Calculated properties

Task: estimate the PBEsol at r2SCAN's lattice result for the Ti-H pair (Ti_Hf–H_i) in HfO2 (hafnium dioxide) (space group No. 29) (defect charge 0, C1 point symmetry).
Answer: H–O bond length at the defect 0.988 Å and d(H···O) from the defect H to the closest acceptor it faces 2.049 Å

Q: What does rev-vdW-DF2 give for the band of the N-H stretch of weakly hydrogen-bonded NH2 bonded to Hf and Si (the higher in wavenumber of 2 such; one mode per cell) at the reacting site after the step N-H* + Hf(NEtMe)4 → N-Hf(NEtMe)3* + HNEtMe on α-cristobalite SiO2(101) with 4.9 NH2 per nm² (1.6 nm² cell) (remark: such values missed their lab check in r2SCAN+rVV10; one of several forms of this termination; the product may have lower forms)?
A: The harmonic frequency is 3343 cm⁻¹.

Task: estimate the DFT-r2SCAN result for an O atom (bonded to 2 In and 2 Ga; to 1 In and 2 Ga without the defect; 2.99 Å from the defect) at interstitial H (charge -1; as a hydroxyl; nearest metals Ga at 2.4 Å, Ga at 2.7 Å, In at 2.8 Å, In at 3.0 Å and Ga at 3.1 Å) in amorphous indium gallium zinc oxide with an atomic ratio of In:Ga:Zn = 1:4:1 (remark: not checked against measurements; a learned potential made the glass; metals trap two of the electrons, and in HSE06 such forms are almost never as stable as charge +1; without the cell's charged background, about 0.2 eV higher per unit of positive charge; with the core hole its sign may differ).
Answer: O 1s BE shift (initial state only) vs. mean O BE of the defect-free film -0.20 eV and change in the atom's initial-state O 1s binding energy on introducing the defect 0.11 eV

Q: What does HSE06-D3(BJ)//r2SCAN+rVV10 give for the reaction O-H* + (O)2SiH(NMe2)* → (O)3SiH* + HNMe2 (later ligand exchange; following O-H* + SiH(NMe2)3 → O-SiH(NMe2)2* + HNMe2 and then O-H* + O-SiH(NMe2)2* → (O)2SiH(NMe2)* + HNMe2; the grafted Si is bonded to two O of the surface) on hydroxylated α-Al2O3(0001) with 15.3 bridging OH per nm² (slab area 1.37 nm² per cell)?
A: The lowest unoccupied orbital energy of the slab on the vacuum scale after the step, once any gaseous product has left is -0.64 eV.

Task: estimate the r2SCAN+rVV10 result for initially bare Ir(100), after adsorbing 0.9 S per nm² (1.18 nm² cell).
Answer: avg. Bader partial charge, added S on 4 Ir -0.33 e and r(S-Ir), average bond length for added S atoms bonded to 4 Ir 2.395 Å

Task: estimate the r2SCAN+rVV10 result for the band of the Ga-O stretch of O bonded to Al and Ga (mixed with the Al-O stretch of O bonded to Al and Ga; one mode per cell) at the reacting site after the step AlMe2* → AlMe* + Me* (earlier: AlMe3 monomer dissociates at its bond to Me) on clean a-InGaZnO4 (supercell cross-section 1.2 nm²) (remark: such values missed their lab check in r2SCAN+rVV10; one small patch, and a learned potential made the glass; the product may have lower forms).
Answer: harmonic frequency 535 cm⁻¹

Task: estimate the LAK on r2SCAN geometries result for an O atom (bonded to 1 In and 3 Zn; 2.69 Å from the defect) at interstitial H (charge -1; as a hydroxyl; nearest metals Zn at 2.4 Å, Zn at 2.4 Å, Zn at 2.4 Å, Zn at 2.4 Å and In at 2.5 Å) in a-In-Zn-O (cation ratio In:Zn = 1:2) (remark: such values missed their lab check; a learned potential made the glass; it may ionize in a larger cell; metals trap two of the electrons, and in HSE06 such forms are almost never as stable as charge +1; the sign means little, as η is near 1).
Answer: ¹⁷O quadrupole coupling constant (C_Q) -2.46 MHz

Q: What does harmonic transition-state theory on rev-vdW-DF2 give for SiH3Cl(ads) → SiH3(ads) + Cl(ads) on Si-terminated RhSi(011), MnP structure with axes b < a < c, at an F precoverage of 10.1 nm⁻² (cell cross-section 1.58 nm^2) (remark: this method missed its lab check on clean surfaces' barriers; the layer has a lower arrangement that the search missed; the barrier may be too high, as the path starts above the reactants' lowest state; the surface itself rearranges; counts from the reactant's rearranged layer; the top may be too high, as its layer is in a higher form than the reactant's; may include a further rebuilding of the surface; a lower path, on which other bonds change too, may exist; DFT didn't follow the whole path)?
A: The log10(reaction probability per collision from the gas) at 300 °C, site blocking by the layer ignored is -28.5.

Q: What does DD-r2SCAN + one-dimensional multiphonon theory with HSE06 coupling give for Ir on Ti's site in tetragonal SrTiO3 (space group I4/mcm) (net spin 3 μB at charge +2 and 2 μB at charge +1) (remark: the carrier changes its orbital on the way; depends on the cell's size; may include a distortion of the host itself; from an extrapolated curve; other routes probably dominate; such values missed their lab check badly, and real capture can be far faster)?
A: The direct multiphonon electron capture cross-section at 300 K, charge state +2 is 8.6e-20 cm².

Task: estimate the DFT-r2SCAN result for a free-standing (010) slab, 4.96 nm thick, of TiSi2 (titanium disilicide) (space group No. 63) (36-atomic-layer slab, Si-terminated on both sides, unrelaxed spacing of 1.99 Å to the subsurface Ti layer, T = 300 K, transport along [100], projected onto atomic spheres).
Answer: relative contribution of atomic layer 7 from the top (titanium) to the ballistic conductance 5.6 %, relative contribution of atomic layer 8 from the top (silicon) to the ballistic conductance 0.4 %, relative contribution of atomic layer 9 from the top (silicon) to the ballistic conductance 0.5 %, relative contribution of atomic layer 10 from the top (titanium) to the ballistic conductance 4.7 %, relative contribution of atomic layer 11 from the top (silicon) to the ballistic conductance 1.0 % and relative contribution of atomic layer 12 from the top (titanium) to the ballistic conductance 5.0 %

Q: What does r2SCAN+rVV10 give for a C atom (bonded to 3 H and N; one of 8 alike) of intact adsorbed Hf(NMe2)4 on Ge(100)-p(2×2) (clean, buckled dimers) (θ = 0.78 nm⁻²)?
A: The length of the shortest carbon–hydrogen bond is 1.09 Å, the largest bond length d(C–H) is 1.10 Å, the carbon–nitrogen bond length is 1.45 Å and the perpendicular height above the outermost heavy atom of the adsorbate-free substrate is 4.6 Å.

Task: estimate the DFT-r2SCAN result for a C dangling bond (backed by three C, a C on a Si site of the top layer) with added SH near the interface of SiO2 on the polar faces of 4H-SiC (model 4) (depth 1.1 Å in the 4H-SiC, SiO2 on Si-face (0001), interface 1) (remark: one site in one model; the site was built around H, so may be tight; a lower structure may be missing; its depth differs with its charge; not checked against measurements).
Answer: energy released on binding a free SH radical (positive if bound), charge +1 throughout 0.55 eV, energy released on binding a free SH radical (positive if bound), charge 0 throughout 1.87 eV, binding energy (positive if bound) relative to a free SH radical (Fermi level at the VBM of 4H-SiC) 0.82 eV, binding energy (positive if bound) relative to a free SH radical (Fermi level at mid-gap of 4H-SiC) 1.87 eV and binding energy (positive if bound) relative to a free SH radical (Fermi level at the CBM of 4H-SiC) 1.87 eV

Task: estimate the r2SCAN+rVV10 result for the band of the C-C stretch of CH3 bonded to C (mixed with the rock of CH3 bonded to C; skeletal bend at S bonded to C and three Ru; one mode per cell) at the reacting site after the step EtSH → SEt* + H* (EtSH dissociates at a bond to H) on pristine Ru(0001) slab (supercell cross-section 1.0 nm²) (remark: the product may have lower forms).
Answer: weight of the assigned motion in the band 61 %

Q: What does DFT-r2SCAN give for an In atom (bonded to 4 O; to 5 O without the defect; 2.47 Å from the defect) at an O vacancy (charge 0; the missing O was bonded to 4 In; nearest metals In at 2.0 Å, In at 2.1 Å, In at 2.5 Å, In at 2.7 Å and Ga at 3.4 Å) in amorphous indium gallium zinc oxide with an atomic ratio of In:Ga:Zn = 4:1:1 (remark: not checked against measurements; a learned potential made the glass; with the core hole its sign may differ)?
A: The In 1s BE shift (initial state only) vs. mean In BE of the defect-free film is 0.69 eV and the change in the atom's initial-state In 1s binding energy on introducing the defect is 0.48 eV.

Task: estimate the PBEsol (partly with r2SCAN force constants) + T-matrix and Boltzmann transport result for Si substituting for O (SiO) in beta-gallia (space group No. 12) (three-coordinate oxygen site bonded to two tetrahedral gallium atoms, charge-neutral, silicon displaced from the site on relaxation, 1 × 10²⁰ defects per cm³, orientationally averaged) (remark: the same calculation in r2SCAN missed its lab check).
Answer: lattice thermal conductivity (LTC) at T = 200 K 19.5 W m⁻¹ K⁻¹, lattice thermal conductivity (LTC) at T = 400 K 10.1 W m⁻¹ K⁻¹ and lattice thermal conductivity (LTC) at T = 600 K 6.91 W m⁻¹ K⁻¹

Task: estimate the r2SCAN+rVV10 result for the etch step (*Si)(*SiH)2Si• + CH3F(g) → (*Si)(*SiH)2SiF + CH3(g) (the dangling bond taking F from CH3F) on H-terminated Si(110) (one H per surface Si atom) (supercell cross-section 1.25 nm²).
Answer: length of the new silicon–fluorine bond in the reaction product 1.62 Å

Task: estimate the ωB97M-V/SMD//B3LYP-D4 result for the cleavage of the Ga–O bond by HCl in water for the GaCl2(H2O)-OGa(OH)2(H2O) cluster model of Ga2O3 (explicit solvation by 3 extra waters, 1 molar etchant in preassociated form, bond from metal to entering group formed first) (remark: this method missed its lab check; the metal has fewer neighbors than in many solids, so may react far more easily than its film; the metal may hold too few waters; ωB97M-V's barriers on metals are below measured ones; forms with a further bridge, which can be much lower, were left out).
Answer: in vacuo electronic energy contribution to the free energy of activation at 25 °C 38.9 kJ/mol, implicit solvation contribution to the free energy barrier at 25 °C -11.0 kJ/mol, zero-point energy contribution to the Gibbs free energy of activation at 25 °C 0.5 kJ/mol, thermal enthalpy contribution to ΔG‡ at 25 °C -4.2 kJ/mol and activation entropy term −TΔS‡ at 25 °C 9.6 kJ/mol

Task: estimate the result of a mean-field microkinetic model on optB88-vdW//rev-vdW-DF2 (worse than guessing on published processes) for thermal ALD of copper on a Cu(111) surface from Cu(hfac)2 (hfac = hexafluoroacetylacetonate) followed by H2O2 (doses: 10 Pa for 2 s then 100 Pa for 10 s, with 5 s purges, hfac: hexafluoroacetylacetonate) (remark: this model missed its lab check; the precursor already loosens a ligand as it lands; the model has no sink for the precursor's carbon, so any that stays limits growth; saturation is unsure, as dense layers rebuild the surface; no growth of Cu, with solid C favoured; that may be false, as this functional puts deposition too far uphill).
Answer: net Cu growth per cycle at 100 °C 0.00 atoms/nm²

Task: estimate the DFT-HSE06 result for O-deficient site (V_O) with 2 F added, close to the a-La2O3/a-HfO2 interface (within non-crystalline HfO2, 0.5 Å from interface no. 1) (remark: one site in one model; its depth differs with its charge; this method missed its lab check).
Answer: isotropic O-17 hyperfine coupling constant of the atom with the largest spin density, charge state +1 -64.2 MHz

Task: estimate the r2SCAN ΔSCF result for the vacancy-H pair (V_Ge–H_i) in quartz-type germanium oxide (charge -3, atom: O with 1 Ge at 1.69 Å, 1.5 Å from the defect) (remark: such values missed their lab check; an unsure alignment).
Answer: O 1s binding energy shift with respect to the pristine bulk -3.87 eV and initial-state contribution to the O 1s core-level shift relative to the perfect crystal -3.64 eV

Task: estimate the DFT-r2SCAN result for the C-Ti pair (CO–TiZr) in baddeleyite (zirconium oxide) (charge -2, on the O site with 4 Zr at 2.15 to 2.27 Å, atom: Ti with 1 C at 1.90 Å and 6 O at 1.98 to 2.56 Å, part of the defect).
Answer: ground-state Bader charge of Ti 2.10 e

Task: estimate the DD-PBE0 on HSE06 geometries result for Tc on Si's site in 4H-SiC (space group P63mc) (4H polytype, charge 0, spin 1/2, on the quasi-cubic site of Si, about C1 symmetry, nucleus: Si with 4 C at 1.88 to 1.90 Å, 3.04 Å from the atom with the most spin) (remark: the isotropic part lacks core polarization).
Answer: isotropic hyperfine constant a(²⁹Si) -20.9 MHz and ²⁹Si anisotropic hyperfine parameter b (with A∥ = a + 2b) -1.84 MHz

Q: What does r2SCAN+rVV10 give for layered hexagonal (held flat) AlN with Mg on 25% of the cation sites and Zr on 25% of the cation sites, with the dopants confined to every second basal plane (no external stress, supercell composition Al24Mg12Zr12N48) (remark: not checked against measurements)?
A: The energy relative to the wurtzite-type (B4) structure is 68.0 meV per formula unit.

Task: estimate the DFT-HSE06 result for the Si-N pair (Si_Ga–N_i) in GaN (gallium(III) nitride) (charge +1, spin 1/2, about Cs symmetry, nucleus: N with 1 N at 1.35 Å and 2 Ga at 1.90 Å, part of the defect and with the most spin).
Answer: ¹⁴N HFC principal value A_ii (lowest in magnitude) -4.63 MHz, intermediate-magnitude principal value of the ¹⁴N hyperfine tensor -6.21 MHz, ¹⁴N HFC tensor principal value of greatest magnitude 101 MHz and core-polarization correction to the ¹⁴N Fermi-contact hyperfine coupling -35.6 MHz